Calculated properties

Compound, Case, Theory, Remark, Thermodynamic energy threshold E_thr at 0 K [eV]
the gas-phase dissociative electron attachment e⁻ + AlH(OSiMe3) → AlH + OSiMe3⁻, -, ωB97M-V//ωB97X-D3(BJ), not checked against measurements, 1.21
As(NH2)⁻ formation through loss of neutral NH2 in DEA to gaseous As(NH2)2, -, r²SCAN-D4//ωB97X-D3(BJ), not checked against measurements, 2.04
the gas-phase ion-pair formation e⁻ + Cu(nacnac)(PH3) → Cu(PH3)⁻ (as loosely held pieces) + nacnac⁺ (rearranged) + e⁻, "nacnac: N,N'-dimethyl-2,4-pentanediiminato", PBE0-D3(BJ)//ωB97X-D3(BJ), not checked against measurements, 7.58
dipolar dissociation (DD) channel e⁻ + BF(NH2)2 → F⁻ + [B(NH2)2]⁺ + e⁻ (gas phase), -, B2GP-PLYP-D3(BJ)//ωB97X-D3(BJ), not checked against measurements, 9.59
dissociative ionization of gaseous HfH2F2 into HfH2F + F⁺ + 2 e⁻ by electron impact, -, PBE0-D3(BJ)//ωB97X-D3(BJ), not checked against measurements; a structure keeps a stray imaginary mode, 24.53
dissociative ionization of gaseous Rh(O)H2 into Rh(O)H + H⁺ + 2 e⁻ by electron impact, -, r²SCAN-D4//ωB97X-D3(BJ), not checked against measurements, 16.18
gas-phase EI fragmentation pathway AgCl(C2H4) + e⁻ → [AgCl]⁺ + C2H4 + 2e⁻, -, r²SCAN-D4//ωB97X-D3(BJ), not checked against measurements, 11.30
Br⁻ production by DEA to gas-phase SiFBr with SiF as the neutral fragment, -, CCSD(T)//ωB97X-D3(BJ), not checked against measurements, 0.61